DFT results

formula & space group & system & functional & D(E) averaged from about 0.4 eV below to about 0.4 eV above E$_{F}$ [states/eV per atom] & spin polarisation of the electronic states near the Fermi level [%] & total magnetic moment per cell [μ_B] & maximum atom-resolved spin moment [μ_B] \\
\hline
Pt4Pd7Ni & P-3m1 & Co substituting for Pd (site 3 of 4), 14.3% Co & r2SCAN meta-GGA & 1.306 & -30.40 & 5.824 & 2.120 \\